First-principles data

GaZn₂ (space group Pnma, orthorhombic)
functional: DFT (r2SCAN)
worst-axis resistivity scaling figure of merit ρ_0 × λ: 17.8 ×10⁻¹⁶ Ω m²

Br₆Fr₂LiYb (space group Fm-3m, cubic)
functional: r2SCAN+rVV10
Yb 5d electron count per atom (filled states): 2.0
Yb 4f electron count per atom (filled states): 13.2
Yb 4f-band center vs. VBM (occupied states): -1.67 eV
Br 4p electron count per atom (filled states): 5.5
Br 4p-band center vs. VBM (occupied states): -1.20 eV

Gd₇O₁₂ (space group R-3, rhombohedral)
functional: DFT (r2SCAN)
bulk modulus B_0: 138 GPa

Ca₂Fr₃H₇ (space group I4/mmm, tetragonal)
functional: DFT (r2SCAN)
V_zz(Ca): -0.62 ×10²¹ V/m²
Ca-site field-gradient asymmetry parameter: 0.00
abs(C_Q) for Ca: 0.613 MHz
highest ν_NQR(Ca): 0.131 MHz